DFT results

the gas-phase dissociation Mo(NtBu)Br2⁻ → Mo(NtBu)Br + Br⁻ was studied in ωB97M-V//ωB97X-D3(BJ) (remark: not checked against measurements; a ground state's spin is unsure), where its energy of dissociation at 0 K equals 2.04 eV.
Within ωB97M-V//ωB97X-D3(BJ), the gas-phase dissociation RhH2Cl⁺ (rearranged) → RhHCl⁺ (rearranged) + H (remark: not checked against measurements; unsure, as CCSD(T) disagrees; a ground state's spin is unsure) is found to have an energy of dissociation at 0 K of 1.32 eV.
anion dissociation (SF<sub>4</sub>Br⁻ → SF<sub>4</sub>⁻ + Br, gas phase) was studied in ωB97M-V//ωB97X-D3(BJ) (remark: not checked against measurements), where its energy of dissociation at 0 K equals 2.53 eV.
Within ωB97M-V//ωB97X-D3(BJ), the gas-phase dissociation SiH2(NHtBu)2⁺ → SiH(NHtBu)2⁺ + H (remark: not checked against measurements) is found to have an energy of dissociation at 0 K of 1.15 eV.
Within ωB97M-V//ωB97X-D3(BJ), the gas-phase dissociation Sn(NHMe)4⁺ → Sn(NHMe)3 + NHMe⁺ (rearranged) (remark: not checked against measurements) is found to have an energy of dissociation at 0 K of 1.14 eV.
Within ωB97M-V//ωB97X-D3(BJ), the gas-phase dissociation Pt(CO)2(CNMe)⁺ → Pt(CO)(CNMe)⁺ + CO (CNMe: methyl isocyanide) (remark: not checked against measurements; far from the other functionals) is found to have an energy of dissociation at 0 K of 1.11 eV.
the gas-phase dissociation WF6(SMe2)⁻ (in loosely held pieces) → WF6⁻ + Me2S was studied in ωB97M-V//ωB97X-D3(BJ) (remark: not checked against measurements), where its energy of dissociation at 0 K equals 0.28 eV.
Within ωB97M-V//ωB97X-D3(BJ), the dissociation of rearranged Sc(SiH<sub>3</sub>)Cl<sub>2</sub>⁺ into Sc(SiH<sub>3</sub>)Cl and Cl⁺ in the gas phase (remark: not checked against measurements; unsure, as CCSD(T) disagrees) is found to have an energy of dissociation at 0 K of 10.29 eV.
Within ωB97M-V//ωB97X-D3(BJ), the unimolecular decomposition of the free NH<sub>2</sub> cation to H + NH⁺ (remark: not checked against measurements; a ground state's spin is unsure) is found to have an energy of dissociation at 0 K of 6.29 eV.
the gas-phase dissociation (CH2SiH2)2⁺ → C2H7Si2 (SMILES [CH]1[SiH2]C[SiH2]1) + H⁺ (parent molecule: 1,3-disilacyclobutane) was studied in ωB97M-V//ωB97X-D3(BJ) (remark: not checked against measurements), where its energy of dissociation at 0 K equals 8.50 eV.
Within ωB97M-V//ωB97X-D3(BJ), the gas-phase dissociation V(OiPr)3⁺ → V(OiPr)2⁺ + OiPr (remark: not checked against measurements) is found to have an energy of dissociation at 0 K of 3.92 eV.
Within ωB97M-V//ωB97X-D3(BJ), the H⁻ + SiH<sub>2</sub>(NSi<sub>2</sub>H<sub>6</sub>) dissociation channel of isolated SiH<sub>3</sub>(NSi<sub>2</sub>H<sub>6</sub>)⁻ (remark: not checked against measurements; the ion is at best metastable) is found to have an energy of dissociation at 0 K of 2.40 eV.
Within ωB97M-V//ωB97X-D3(BJ), the gas-phase dissociation MoCl5(SMe2)⁻ → MoCl4(SMe2) + Cl⁻ (remark: not checked against measurements; far from the other functionals) is found to have an energy of dissociation at 0 K of 2.08 eV.
the gas-phase dissociation SiCl3(acac)⁻ → SiCl3 + acac⁻ (acac: acetylacetonato) was studied in ωB97M-V//ωB97X-D3(BJ) (remark: not checked against measurements), where its energy of dissociation at 0 K equals 3.08 eV.
Within ωB97M-V//ωB97X-D3(BJ), the gas-phase dissociation Mo(OMe)⁻ → Mo + OCH3⁻ (remark: not checked against measurements) is found to have an energy of dissociation at 0 K of 2.29 eV.
the unimolecular decomposition of the free TiOBr cation to Br + TiO⁺ was studied in ωB97M-V//ωB97X-D3(BJ) (remark: not checked against measurements; unsure, as CCSD(T) disagrees), where its energy of dissociation at 0 K equals 2.63 eV.